DFT results

crystal & symmetry & theory & result \\
\hline
Sr$_{2}$YCu$_{2}$NiO$_{7}$ & Ima2 & r²SCAN+U & field gradient Vzz (Sr) -3.59 ×10²¹ V/m²; field gradient's asymmetry (Sr) 0.48; quadrupole coupling size (Sr) 26.4 MHz; highest NQR line (Sr) 4.32 MHz; field gradient Vzz (Y) -2.89 ×10²¹ V/m²; field gradient's asymmetry (Y) 0.03 \\
Ba$_{2}$Pt$_{4}$AgBi$_{3}$ & P-4m2 & r²SCAN+rVV10 & permittivity at 633 nm (ε1) 2.6; permittivity at 633 nm (ε2) 18 \\
NaNdGa4S8 & Fddd & r²SCAN & electrons per atom (filled shells, Nd 5d) 1.6; electrons per atom (filled shells, Ga 4s) 0.9; band centre from the valence band top (filled shells, Ga 4s) -7.09 eV; electrons per atom (filled shells, Ga 4p) 1.7; electrons per atom (filled shells, S 3p) 4.7; band centre from the valence band top (filled shells, S 3p) -1.97 eV \\
LaPtTl & P-62m & r²SCAN & width of hyperbolic range 0.00 eV; mean interband ε2 from 800 to 2500 nm 31 \\